Calculations on Y8RhAg2 (C2/m) with r2SCAN meta-GGA yield a volume of 27.2 Å³/atom. Calculations on Sr3SnS4 (Pmmm) with r2SCAN+rVV10 yield a volume of 26.6 Å³/atom. With r2SCAN+U, we obtain for CsCePdCl6 (C2) a volume of 34.1 Å³/atom. With r2SCAN+rVV10, we obtain for RbTlPu2Cl8 (P2/m) a volume of 33.1 Å³/atom. Calculations on Ca2CoZnC (P4/mmm) with r2SCAN meta-GGA yield a volume of 18.8 Å³/atom. With r2SCAN+rVV10, we obtain for Hg2IBr (I4mm) a volume of 32.6 Å³/atom. With r2SCAN meta-GGA, we obtain for Zr2BiSb2 (P4/mbm) a volume of 24.7 Å³/atom. Calculations on YMgPt (P-62m) with r2SCAN meta-GGA yield a volume of 21.2 Å³/atom. With r2SCAN meta-GGA, we obtain for Sc2PtAu (Fm-3m) a volume of 18.5 Å³/atom. Calculations on Ti2Ni2AlSb (I-42d) with r2SCAN meta-GGA yield a volume of 16.2 Å³/atom. With r2SCAN meta-GGA, we obtain for TlBa2BiO6 (C2/m) a volume of 15.9 Å³/atom. With r2SCAN+U, we obtain for VP4O12 (C2/c) a volume of 12.2 Å³/atom. Calculations on C13H18O2S5 (C2/c) with r2SCAN+rVV10 yield a volume of 10.7 Å³/atom. Calculations on La3CI5 (P-1) with r2SCAN+rVV10 yield a volume of 37.6 Å³/atom. With r2SCAN+rVV10, we obtain for Rb3NpPu2S6 (C2/m) a volume of 28.4 Å³/atom. With r2SCAN meta-GGA, we obtain for La2Rh4PdAs3 (P-4m2) a volume of 18.6 Å³/atom.